{"formula": "low-density non-crystalline InGaZnO4 (mass density 5.24 g/cm³)", "case": "O atom (bonded to 2 In, 1 Ga and 1 Zn at 1.91 to 2.25 Å), quenched structure 6, no defects", "xc": "r2SCAN with semicore states", "remark": "such values missed their lab check; a learned potential made the glass", "quadrupole coupling C_Q of ¹⁷O [MHz]": 2.45}
{"formula": "an isolated pair of neutral Y and Te atoms", "case": "lowest electronic state found, head-on collision, by centre-of-mass energy", "xc": "scalar-relativistic MP2", "remark": "not checked against measurements; less sure, as one determinant describes the pair poorly", "distance of closest approach (at 30 eV) [Å]": 1.563}
{"formula": "alpha-Al2O3", "case": "aluminum self-interstitial, charge 0, spin 1/2, about C3 symmetry, nucleus: O with 4 Al at 1.81 to 2.02 Å, 1.81 Å from the atom with the most spin, mean of 3 alike", "xc": "DD-PBE0 on HSE06 geometries", "remark": "the state is in doubt", "isotropic ¹⁷O hyperfine coupling a [MHz]": -79.7, "axial ¹⁷O hyperfine coupling b (A∥ = a + 2b) [MHz]": -8.01, "net spin on the atom (in its Voronoi cell) [electrons]": 0.060}
{"formula": "a-Ga2O3", "case": "O atom (bonded to 3 Ga; 2.62 Å from the defect) at interstitial H (charge -1; as a hydroxyl; nearest metals Ga at 2.4 Å, Ga at 2.5 Å, Ga at 2.5 Å, Ga at 2.6 Å and Ga at 2.7 Å)", "xc": "LAK on r2SCAN geometries", "remark": "such values missed their lab check; a learned potential made the glass; metals trap two of the electrons, and in HSE06 such forms are almost never as stable as charge +1; includes a lasting rearrangement of the glass", "quadrupole coupling C_Q of ¹⁷O [MHz]": 4.11}
{"formula": "dissociative electron attachment to gas-phase CHF2CF2 forming CF2⁻ and CHF2", "case": "parent molecule: 1,1,2,2-tetrafluoroethyl radical", "xc": "B2GP-PLYP-D3(BJ)//ωB97X-D3(BJ)", "remark": "not checked against measurements", "thermochemical threshold energy at 0 K [eV]": 2.10}
{"formula": "diamond cubic Si", "sg": "Fd-3m", "case": "interstitial Sc, charge 0, spin 3/2, about Td symmetry, nucleus: Si with 4 Si at 2.34 to 2.35 Å, 4.54 Å from the atom with the most spin, mean of 12 alike", "xc": "DD-PBE0 on HSE06 geometries", "remark": "the ground state is unsure; sensitive to the k-mesh", "net spin on the atom (in its Voronoi cell) [electrons]": 0.018}
{"formula": "C2 adsorbed on the mixed aluminum/scandium-terminated (111) face of Al3Sc already carrying 13.8 aluminum adatoms per square nanometer", "case": "1.16 nm² of surface per periodic cell", "xc": "rev-vdW-DF2", "remark": "this method missed its lab check on clean surfaces; the surface itself rearranges", "change in adsorption energy from the clean surface (positive if weaker) [eV]": 0.42}
{"formula": "zinc-blende InP", "case": "V_P, charge state +1, free-carrier scattering neglected, defect concentration 1 × 10²⁰ cm⁻³", "xc": "HSE06 (partly with r2SCAN force constants) + T-matrix and Boltzmann transport", "remark": "the same calculation in r2SCAN missed its lab check on dopants that give free carriers; the defect's scattering is probably a little low; a lower structure may have been missed; this charge state may not be the stable one", "lattice thermal conductivity at 200 K [W/(m K)]": 19.9, "lattice thermal conductivity at 400 K [W/(m K)]": 12.6, "lattice thermal conductivity at 600 K [W/(m K)]": 9.41}